Computed values

HSEsol predicts that the (11-20) surface of TaAlN2 [P3m1] (7.8 Å film) has a N(E) within ~0.2 eV of E_F of 0.247 states/eV per atom.
LDA predicts that ramsdellite titanium dioxide [Pnma] has an optical transition energy (median) of 5.308 eV.
GGA-PBEsol gives the point defect Cr_V in B2 VRu (12.5% Cr) a cell parameter a of 2.970 Å, an average bond length at the dopant site (8 nearest neighbors) of 2.587 Å and a change in cell volume per atom of -0.043 %.
r²SCAN+SOC gives Nb₂Te₃ [P2₁/m] a N(E) within ~0.2 eV of E_F of 0.457 states/eV per atom.
r²SCAN gives an ultrathin sheet of Ga₂Se₃ (gallium(III) selenide) [C2/m] (2 layers) a directional harmonic mean hole mass ⟨1/m_h*⟩⁻¹ of 0.383 mₑ.
r²SCAN gives a neutral O vacancy in La9In3O2 [P-3m1] (28-atom cell, from the pure elements) a defect formation energy of 6.5 eV.
PET-OMat-S (machine-learned potential) predicts that the point defect As_P (site 1 of 2) in La₅P₄S [C2/m] (1 in 12) has an energy of substitution of 0.1 eV.
r²SCAN+rVV10 predicts that the point defect V_Cl⁰ in Fr₂NaFeCl₆ [Fm3̄m] (30-atom cell) has a cell spin magnetic moment of 14 Bohr magnetons and a largest atomic spin magnetic moment of 4.005 Bohr magnetons.
LDA gives the point defect Hg_Ga in Ti₃Pt₂Ga [P4/mmm] (1 in 4) (remark: doubtful: it includes the strain energy of another functional's geometry) an energy of substitution of 1.0 eV.
r²SCAN+D4 gives KAlC₂O₆ [R3̄] a theoretical widest DOS gap near the Fermi level E_F of 5.467 eV and a theoretical occupied-unoccupied gap of 5.467 eV.
mBEEF predicts that the point defect V_Mo⁰ (site 3 of 5) in WMo₁₁ [Immm] (24-atom cell) has a N(E) within ~0.4 eV of E_F of 0.660 states/eV per atom.
LDA gives wurtz-kesterite Ag₂FeSiS₄ a largest atomic spin magnetic moment of 3.209 Bohr magnetons.
r²SCAN gives the point defect Cd_Ru in RuAl₂ [I4/mmm] (1 in 16) an energy of substitution of 3.5 eV.
GGA-PBEsol gives a (001) thin film of Y₂CoAl₄Ge₂ (about 10 Å thick (on the ordered crystal's own axes), with La for the outermost Y) a N(E) within ~0.2 eV of E_F of 0.620 states/eV per atom.
GGA-PBEsol predicts that MgV2P2O10 [C2/m] has a largest atomic spin magnetic moment of 0.738 Bohr magnetons.
r²SCAN predicts that La₂In [Pnma] has an average volume per atom of 33 Å³ per atom.
r²SCAN predicts that a (110)-oriented surface of W₈Ru [I4/mmm] (13.3 Å film) has a N(E) within ~0.2 eV of E_F of 0.835 states/eV per atom.
LAK gives half-Heusler ScNiSb [F-43m] (remark: doubtful: it includes the strain energy of another functional's geometry) a formation energy per atom of -0.8 eV per atom.
GGA-PBEsol predicts that the point defect Y_Te⁰ (site 1 of 2) in Y₄IrTe₃ [Cmmm] (32-atom cell) has a N(E) within ~0.4 eV of E_F of 0.704 states/eV per atom.
r²SCAN+D4 predicts that the point defect Te_Se (site 4 of 4) in MgCd₂SSe₂ [Cm] (1 in 12) (remark: doubtful: it includes the strain energy of another functional's geometry) has an energy of substitution of 0.7 eV.
PET-OMAD-S (machine-learned potential) gives a (100)-oriented surface of SrAs [Immm] (11.4 Å film) an E_surf of 0.6 J m-2.
GGA-PBEsol predicts that CuSbTe [Pnma] has a cell parameter a of 12.78 Å, a unit cell dimension b of 4.307 Å, a lattice parameter c of 6.035 Å, a density of 6.256 g cm⁻³, an average nearest-neighbor distance of 2.530 Å and an average nearest-neighbor distance around Cu (CN = 4) of 2.534 Å.
GW (G₀W₀@r²SCAN) gives a (100)-oriented surface of CoPTe [Pca2₁] (11.6 Å film) a theoretical energy band gap of 0.5 eV.
SOGGA11 gives zinc-blende aluminum phosphide a Hill shear modulus of 39.97 GPa, a Hill-averaged Young's modulus of 104.2 GPa, an elastic constant C11 of 122.8 GPa, an elastic constant C12 of 71.62 GPa, an elastic constant C44 of 53.89 GPa and a Voigt-Reuss-Hill Poisson ratio ν_VRH of 0.304.
GGA-PBEsol gives a (110)-oriented surface of Ta₄Ru₃Al [P4/mmm] (10.6 Å film) an E_surf of 2.3 J m-2.
TASK predicts that Mg2Pd5PtB [I4mm] has a N(E) within ~0.4 eV of E_F of 0.379 states/eV per atom.
r²SCAN gives a (110)-oriented surface of Ca₃Au₄Ge₂ [C2/m] (8.2 Å film) an average nearest-neighbor distance of 2.708 Å, a slab thickness between the outermost nuclei of 7.161 Å and a minimum nearest-neighbour distance of 2.530 Å.
LDA gives LaYSn2 [Pm] a N(E) within ~0.4 eV of E_F of 0.716 states/eV per atom.
HSE06 gives YPd₇Si₂ [I4/mmm] a theoretical energy band gap of 0.0 eV.
PET-MAD-S 1.6 (machine-learned potential) gives a (110)-oriented surface of Rh₂Pt₃ [I4/mmm] (7.7 Å film) an E_surf of 2.3 J m-2.
GGA-PBEsol predicts that the point defect Mn_Fe in V₂MoFe [Fm3̄m] (1 in 8) has a N(E) within ~0.4 eV of E_F of 0.683 states/eV per atom.
GGA-PBEsol gives Fe6CoPd3Ni2 [P4mm] a N(E) within ~0.4 eV of E_F of 0.862 states/eV per atom, a spin polarisation near the Fermi level of -55.46 % and a largest atomic spin magnetic moment of 2.916 Bohr magnetons.